Calculated properties

LuNi4Si4Y [No. 12] by SevenNet-l3i5 (machine-learned potential) -> formation energy from the elements -0.86 eV atom⁻¹
Se4VW, 2D form by GGA-PBEsol -> electronic DOS in a window of about ±0.2 eV centered on the Fermi energy 0.482 states/eV per atom, spin polarization near the Fermi level -13.20 %, largest local magnetic moment (spin contribution) 0.602 μ_B
Ba2O9SrTi3 [No. 65], -0.5% biaxial strain in the (001) plane by rigid-ion Morse (force field) -> strain-induced change in total energy 0.445 meV per atom, ⟨σ∥⟩ (tension positive) -1.146 GPa
CaPbSn2O6 [Amm2] by vdW-DF -> calculated energy band gap 0.30 eV
ordered Fe3Ge0.5Si0.5 [No. 123], -1% biaxial strain in the (001) plane by GGA-PBEsol -> cell volume per atom 11.2 Å^3/atom
I2SnSr [No. 164] by GGA-PBEsol -> formation energy from the elements -0.87 eV atom⁻¹
N4Nb2TaTi [No. 123] by PW91 -> calculated energy band gap 0.00 eV
LiLaSn2O6 [I-42m] by SevenNet-0 (machine-learned potential) -> lowest ω_opt(Γ) (< 0 if imaginary) -179.3 1/cm
Ag3I2Na3O2 [No. 115] by GGA-PBEsol -> lowest ω_opt(Γ) (< 0 if imaginary) 46.72 1/cm
ordered Sc0.5In0.5N [No. 166], -3.6% biaxial strain in the (0001) plane by optB88-vdW -> lowest ω_opt(Γ) (< 0 if imaginary) 139.8 1/cm
Hf6N8TaZr [No. 42], +3% biaxial strain in the (100) plane, other dimensions held by GGA-PBEsol (remark: doubtful) -> strain-induced change in total energy 41.56 meV per atom
ordered Mg0.5Zn0.5O [No. 65] by GGA-PBE -> cell volume per atom 12.8 Å^3/atom
AlC2CuO6 [No. 148] by GGA-PBEsol -> calculated smallest valence-to-conduction band gap at the same k-point 1.425 eV
FeLu2RuSi2 [No. 115] by PET-OMat-S (machine-learned potential) -> elastic stiffness coefficient c44 50.71 GPa
ordered Hf0.25Zr0.25Ti0.5GeSi [No. 21], +0.75% uniaxial strain along [010] by GGA-PBEsol -> cell volume per atom 15.8 Å^3/atom
F7Mn6O5 [No. 5] by r²SCAN -> largest local magnetic moment (spin contribution) 4.040 μ_B
N2SeTh2 [No. 139], on the lattice of Th2N2Te by mBJ -> directionally averaged hole effective mass (harmonic mean) 0.550 m0
Fe6Ge3LuSi3 [No. 187], +2.4% uniaxial strain along [0001] by vdW-DF-C09 -> total magnetic moment per atom 0.60 μ_B/atom
AsGaIn2Sb2 [No. 44] by GGA-PBEsol -> bulk elastic modulus 49 GPa
ordered Cd0.25Zn0.75S [No. 156], +0.75% biaxial strain in the (10-10) plane by Stillinger-Weber (force field) -> strain-induced change in total energy 0.970 meV per atom, ⟨σ∥⟩ (tension positive) 0.977 GPa
ordered In0.25Ga0.75N [No. 156] by r²SCAN -> directionally averaged hole effective mass (harmonic mean) 0.543 m0
MnVZn [No. 40] by PET-OMat-S (machine-learned potential) -> cell volume per atom 13.2 Å^3/atom
MoNbSe2Te2 [No. 10] by LDA (remark: doubtful: it relaxed to a cell whose proportions differ from the given one's by over 8%) -> cell volume per atom 22.7 Å^3/atom
ordered Ta0.5Nb0.5O2 [No. 65], at 6 GPa by GGA-PBEsol -> electronic DOS in a window of about ±0.2 eV centered on the Fermi energy 0.461 states/eV per atom
O2Se2VY [No. 115] by PBE+rVV10L+U (remark: doubtful: it relaxed to a cell whose proportions differ from the given one's by over 8%) -> electronic DOS in a window of about ±0.2 eV centered on the Fermi energy 0.672 states/eV per atom
MoNRu [No. 119], at 12 GPa by r²SCAN+rVV10 -> electronic DOS in a window of about ±0.2 eV centered on the Fermi energy 0.767 states/eV per atom
LaNaO6Sn2 [No. 225] by GGA-PBEsol (remark: doubtful) -> directionally averaged hole effective mass (harmonic mean) 1.214 m0
PtSeTe [No. 156], -2.4% biaxial strain in the (10-10) plane by optB88-vdW -> cell volume per atom 23.4 Å^3/atom
InLuO3 [No. 12] by GGA-PBE -> formation energy from the elements -2.56 eV atom⁻¹
Co3FeMnPd3 [No. 10] by MACE-MPA-0 (machine-learned potential) -> Voigt–Reuss–Hill shear modulus 73.36 GPa, VRH Young's modulus 191.6 GPa, VRH Poisson's ratio 0.306, longitudinal wave velocity of the polycrystalline aggregate 5.265 km s⁻¹, transverse sound velocity vt of the polycrystalline aggregate 2.785 km s⁻¹, θD from elastic constants 391.0 K
MnFeNi6 [P4/mmm], +1% biaxial strain in the (001) plane by SCAN -> electronic DOS in a window of about ±0.2 eV centered on the Fermi energy 0.435 states/eV per atom, spin polarization near the Fermi level -33.76 %, largest local magnetic moment (spin contribution) 3.630 μ_B
AgAlCuPd [No. 216] by LAK -> formation energy from the elements -0.23 eV atom⁻¹